Simulation summary

tetragonal N1 Ta2 Zr1 (P4/nmm, no. 129); r²SCAN+rVV10; rigidity modulus: 85 GPa; modulus of elasticity: 225 GPa
Zr3In (P4/mmm); r²SCAN+rVV10; rigidity modulus: 40 GPa; modulus of elasticity: 105 GPa
cubic O8 Sn1 Sr6 (Fm-3m, no. 225); r2SCAN; rigidity modulus: 55 GPa; modulus of elasticity: 139 GPa
monoclinic Cu2 Mg1 S3 Se1 Si1 (Cm, no. 8); r2SCAN; rigidity modulus: 31 GPa; modulus of elasticity: 81 GPa
LiAgO (I4/mmm); r2SCAN; rigidity modulus: 25 GPa; modulus of elasticity: 69 GPa
orthorhombic Be4 Ru1 (Cmcm, no. 63); r2SCAN; rigidity modulus: 125 GPa; modulus of elasticity: 302 GPa
InSb3Te6 (P21/m); r²SCAN+rVV10; rigidity modulus: 8 GPa; modulus of elasticity: 21 GPa
CdGe2I6 (P-31m); r²SCAN+rVV10; rigidity modulus: 10 GPa; modulus of elasticity: 24 GPa